Calculations on the (001) facet of Sn2CuAu [No. 58] (4.3 Å film) with PBEsol yield a surface energy σ of 0.86 J m⁻². Calculations on the (100) facet of D022 vanadium trialuminide [No. 139] (7.5 Å film) with PBEsol yield a mean nearest-neighbour distance of 2.643 angstrom, a vertical distance between the film's topmost and bottommost nuclei of 5.769 angstrom and a smallest interatomic separation of 2.580 angstrom. With PBEsol, we obtain for ZnCdAsI [No. 160] a bulk modulus of 29 GPa. With PBE, we obtain for the (110) facet of half-Heusler PtMnSb (8.7 Å film) a D(E) averaged from about 0.2 eV below to about 0.2 eV above EF of 0.363 states/eV per atom, a spin polarization P close to the Fermi level of 47.37 % and a largest local spin magnetic moment μ_spin of 4.399 μ_B. Calculations on SnSi2O6 [No. 5] with rigid-ion Morse (force field) yield a volume of 14.8 Å^3/atom. Calculations on Ge8S4Te3Se [Cm] with GLLB-SC yield an average electron effective mass of 0.35 m₀. With r2SCAN, we obtain for the (001) facet of germanium (7.1 Å film, hydrogen-capped) an IP of 5.11 eV. With r²SCAN+D3(BJ), we obtain for a neutral native C interstitial (C_i) in Nb5C2N3 [No. 8] (30-atom cell, from the pure elements) a formation enthalpy of 1.88 eV. Calculations on a sheet of CrBr3 [R-3] (1 layer) with LDA yield an IP of 6.28 eV. With r2SCAN, we obtain for a neutral Sr vacancy defect (Vac_Sr) (10-fold site) in Ca2Sr2Sb2O [No. 44] (35-atom cell, from the pure elements) (remark: doubtful: it includes the strain energy of another functional's geometry) a formation enthalpy of 4.38 eV. With PBE, we obtain for MgY2Se4 spinel a bulk modulus of 52 GPa. Calculations on a neutral Mg vacancy defect (Vac_Mg) (site 2 of 2) in Mg4GeSiO8 [No. 156] (28-atom cell, from the pure elements) with MACE-MPA-0 (machine-learned potential) yield a formation enthalpy of 9.20 eV. Calculations on the (11-20) facet of CdPbTe2 [No. 166] (6.6 Å film) with PBEsol yield a mean nearest-neighbour distance of 2.918 angstrom, a vertical distance between the film's topmost and bottommost nuclei of 4.569 angstrom and a smallest interatomic separation of 2.804 angstrom. Calculations on Ti3AlN4 [P-43m] with r2SCAN yield a D(E) averaged from about 0.4 eV below to about 0.4 eV above EF of 0.480 states/eV per atom. With LDA+U, we obtain for SnGeTi2O8 [No. 143] a volume of 20.8 Å^3/atom. With MACE-MPA-0 (machine-learned potential), we obtain for TiTaSi2 [No. 65] an E_form of -0.38 eV per atom.